Interstitial H in HfSiO4 (I41/amd) (net spin 0 μB at charge +1 and 1 μB at charge 0) was studied in HSE06 hybrid DFT (remark: one charge is never the lowest (negative U)), where its (+/0) thermodynamic transition level above the valence band edge equals 6.11 eV and its (+/0) thermodynamic transition level below the conduction band edge equals 1.14 eV.

Within DD-RSH-CAM, C_Zr in ferroelectric orthorhombic ZrO₂ (remark: the carriers may be the host's own; a charge may not be stable) is found to have a (2+/0) thermodynamic transition level above the valence band edge of 1.69 eV and a (2+/0) thermodynamic transition level below the conduction band edge of 4.77 eV.

an adatom of Hf on free-standing monolayer h-BN was studied in HSE06 hybrid DFT (remark: such values missed their lab check), where its (2+/+) thermodynamic transition level above the valence band edge equals -1.08 eV, its vacuum-referenced (+2/+1) charge transition level equals -7.65 eV, its (+/0) thermodynamic transition level above the valence band edge equals 2.22 eV, its vacuum-referenced (+1/0) charge transition level equals -4.34 eV, its (0/-) thermodynamic transition level above the valence band edge equals 5.18 eV and its vacuum-referenced (0/-1) charge transition level equals -1.39 eV.

interstitial Ru in amorphous GeSe₂ (mean over cells' lowest sites) was studied in r2SCAN meta-GGA (remark: not checked against measurements; a learned potential made the glass; the guest binds to a flaw of the glass in some cells; charge or spin leaves the guest in some cells; inside a band), where its (3+/2+) thermodynamic transition level above the valence band edge equals -0.74 eV.

Within r2SCAN meta-GGA, Taᵢ in Si (net spin 3 μB at charge +2 and 2 μB at charge +1) (remark: the spin is unsure; this method missed its lab check) is found to have a (2+/+) thermodynamic transition level above the valence band edge of 0.03 eV and a (2+/+) thermodynamic transition level below the conduction band edge of 0.74 eV. Experiment gives Si (Fd-3m) a defect level above the valence band of 0.19 eV (single crystal, for Ta, double donor, interstitial Ta, DLTS).

Within DD-r²SCAN, the (F_O + V_O) complex in monoclinic Ga₂O₃ (in its lowest form at each charge) (remark: the pair may not be bound; its two charges lie on unlike sites or axes; not checked against measurements) is found to have a (3+/+) thermodynamic transition level above the valence band edge of 2.94 eV, a dε(+3/+1)/dP, referenced to the VBM of -19 meV/GPa and a rate of change with pressure of EC − ET for the (+3/+1) level of 64 meV/GPa.

Within HSE06 hybrid DFT, Tc_Si in beta-Si₃N₄ (in its lowest form at each charge) (remark: not checked against measurements) is found to have a (0/-) thermodynamic transition level above the valence band edge of 3.11 eV, a dε(0/-1)/dP, referenced to the VBM of 5 meV/GPa and a rate of change with pressure of EC − ET for the (0/-1) level of 9 meV/GPa.

Vanadium (V, which isn't a vacancy) on Hf's site in monoclinic HfO2 (P21/c) (net spin 2 μB at charge -1 and 3 μB at charge -2) was studied in DD-r²SCAN, where its (-/2-) thermodynamic transition level above the valence band edge equals 4.95 eV and its (-/2-) thermodynamic transition level below the conduction band edge equals 1.63 eV.

Within HSE06 hybrid DFT, Fe_B in cubic BAs (remark: less sure for a partly filled d or f shell; this method missed its lab check) is found to have a (+/0) thermodynamic transition level above the valence band edge of 0.26 eV, a (+/0) thermodynamic transition level below the conduction band edge of 1.57 eV, a (0/-) thermodynamic transition level above the valence band edge of 0.88 eV and a (0/-) thermodynamic transition level below the conduction band edge of 0.94 eV.

Within dielectric-dependent range-separated hybrid r²SCAN, Nb_W defect in a free-standing 2H-WS₂ monolayer (remark: depends on the cell's size; a charge is only barely stable; such values missed their lab check) is found to have a (+/0) thermodynamic transition level above the valence band edge of 0.07 eV, a (+/0) thermodynamic transition level below the conduction band edge of 2.86 eV and a vacuum-referenced (+1/0) charge transition level of -6.36 eV.

the Cl adatom on freestanding 1L b-Sb (buckled antimonene) was studied in HSE06 hybrid DFT (remark: such values missed their lab check), where its (+/0) thermodynamic transition level above the valence band edge equals 0.37 eV, its (+/0) thermodynamic transition level below the conduction band edge equals 1.43 eV, its vacuum-referenced (+1/0) charge transition level equals -4.87 eV, its (0/-) thermodynamic transition level above the valence band edge equals 0.75 eV, its (0/-) thermodynamic transition level below the conduction band edge equals 1.05 eV and its vacuum-referenced (0/-1) charge transition level equals -4.49 eV.

Within HSE06 hybrid DFT, Pt_Al in aluminum nitride AlN (in its lowest form at each charge) (remark: not checked against measurements) is found to have a (0/-) thermodynamic transition level above the valence band edge of 2.84 eV, a dε(0/-1)/dP, referenced to the VBM of 7 meV/GPa and a rate of change with pressure of EC − ET for the (0/-1) level of 36 meV/GPa.